Calculated properties

Task: estimate the DFT-r2SCAN result for tetragonal CaMgPd<sub>6</sub> (P4/mmm).
Answer: net magnetization 0.00 μ_B/atom

Task: estimate the DFT-PBE result for the Si–O–Si dimer with both Si dangling bonds capped by F under an applied strain of +1%.
Answer: combined strain and steric hindrance energy -0.10 eV per dimer and ionization energy 6.30 eV

Task: estimate the VASP (PBEsol with hybrid band edges) result for SnSe with 10^17.5 sodium dopant atoms per cubic centimetre, synthesized at 450 °C with the anion share set to 1.
Answer: log₁₀(p/cm⁻³) 18.81, acceptor binding energy 0.00163 eV, log₁₀ of the concentration of compensating charges in cm⁻³ 13.37, log10 of the solubility limit in cm⁻³ 19.93 and supersaturation of the dopant -0.518 eV

Q: What does DFT-r2SCAN give for AgCuZnCl4 (Pc)?
A: The formation enthalpy is -0.92 eV per atom.

Task: estimate the DFT code (PBEsol) result for Si: the Si(001) surface with 1 As, 2 P and 2 H added, structure 1d59ef.
Answer: energy relative to the initial configuration -0.02 eV

Q: What does DFT-HSE06 give for trigonal Li<sub>2</sub>MgS<sub>2</sub> (P-3m1)?
A: The computed band gap E<sub>g</sub> is 4.37 eV.

Q: What does r²SCAN+rVV10 give for rhombohedral CaMo<sub>2</sub>N<sub>3</sub> (R3m)?
A: The V/N is 10.8 Å3/atom.

Q: What does our DFT code (r²SCAN) give for Si:Ga (N_Ga = 10^20 cm⁻³, T<sub>growth</sub> = 500 °C)?
A: The log₁₀(p/cm⁻³) is 20.00 and the supersaturation of the dopant is 0.312 eV.